{"compound": "Na2AgTlF6", "space_group": "R3", "system": "at 2.5 GPa", "method": "GGA-PBEsol", "mean electron effective mass [m_e]": 0.56}
{"compound": "AgAlGeO4", "space_group": "I-4", "system": "+2.4% biaxial strain in the (001) plane", "method": "GGA-PBEsol", "mean electron effective mass [m_e]": 0.51}